{"formula": "BaRh2Zn2", "sg": "I4/mmm", "xc": "DFT-r2SCAN", "density of states within about 0.4 eV of the Fermi energy [states/eV per atom]": 0.465}